Computed values

- α-cristobalite SiO2(101) with 4.9 single silanols per nm², C atom (in a molecule with no bond to the surface; bonded to 2 O and C) of intact adsorbed EtCOOH, coverage 0.61 per nm²: r2SCAN on r2SCAN+rVV10 geometries ground-state Bader charge of C 1.61 e, Bader charge on C in the core-hole state, including the charge of the hole 0.48 e, screening electrons gained by the adsorbate with the core hole (Bader count, which overstates charge transfer) 0.10
- uncovered (0001) face of ruthenium, C atom (in C2H6N; bonded to 3 H and N; one of 4 alike) of the adsorbed product of the step Ti(NMe2)3* → Ti(NMe2)2* + NMe2* (earlier: Ti(NMe2)4 dissociates at its bond to NMe2), at a coverage of 0.99/nm²: r2SCAN on r2SCAN+rVV10 geometries (remark: the product may have lower forms) ground-state Bader charge of C 0.37 e, Bader charge on C in the core-hole state, including the charge of the hole -0.77 e, screening electrons gained by the adsorbate with the core hole (Bader count, which overstates charge transfer) 0.64, difference between the highest and lowest initial-state C 1s shifts of like atoms 0.22 eV
- bare Mo(110), C atom (in C2H5; bonded to 3 H and C, and to Mo of the surface) of reacted GaEt3 (split into C4H10Ga (on Mo) and C2H5 (on Mo)), coverage 0.89 per nm²: r2SCAN on r2SCAN+rVV10 geometries (remark: other products may be lower) ground-state Bader charge of C -0.06 e, Bader charge on C in the core-hole state, including the charge of the hole -1.13 e, screening electrons gained by the adsorbate with the core hole (Bader count, which overstates charge transfer) 0.60
- HfO2(-111) (monoclinic, hydroxylated, 2.3 terminal OH nm⁻² + 2.3 bridging OH nm⁻²), C atom (bonded to 3 H and N; one of 4 alike) of intact adsorbed SiMe2(NMe2)2, at a coverage of 0.76/nm²: r2SCAN on r2SCAN+rVV10 geometries ground-state Bader charge of C 0.27 e, Bader charge on C in the core-hole state, including the charge of the hole -0.82 e, screening electrons gained by the adsorbate with the core hole (Bader count, which overstates charge transfer) 0.12, difference between the highest and lowest initial-state C 1s shifts of like atoms 0.27 eV